Simulation summary

DFT (r2SCAN) gives NaCrO₂ [#227] a theoretical density of 4.46 g cm⁻³, an E_hull (compound itself excluded from the hull) of 33 meV per atom and a cohesive energy of 4.81 eV/atom.

DFT (r2SCAN) predicts that ZrBe₂ [#191] has a theoretical density of 4.43 g cm⁻³, a cohesive energy of 4.62 eV/atom and a DOS at EF of 0.56 per eV per atom. In the lab, it shows a density of 4.429 g/cm³ (X-ray density).